Computed values

At the r2SCAN+rVV10 level, monoclinic alumina(100) with a TiRe(110) overlayer shows a minimum distance across the interface d_min of 2.26 Å and a potential step due to the interface dipole of 1.43 eV.
At the r2SCAN+rVV10 level, Na2PtO2(010) with a terbium arsenide (100) overlayer shows a minimum distance across the interface d_min of 2.54 Å and a potential step due to the interface dipole of 1.37 eV.
At the r2SCAN+rVV10 level, hexagonal cadmium sulfide (10-10) with a CoGa3(001) overlayer shows a minimum distance across the interface d_min of 2.31 Å and a potential step due to the interface dipole of 0.0157 eV.
According to r2SCAN+rVV10, Fm-3m Co2MnSi(211) on R-3m KLaTe2(0001) has a minimum distance across the interface d_min of 2.82 Å and a potential step due to the interface dipole of 3.04 eV.